- KRbTiBrCl5 (Imm2): DFT-HSE06 (remark: doubtful: the cell and its end members may not have kept one structure) mixing enthalpy with respect to I4mm Rb<sub>2</sub>TiBrCl<sub>5</sub> and I4mm K<sub>2</sub>TiBrCl<sub>5</sub> 0.857 meV per atom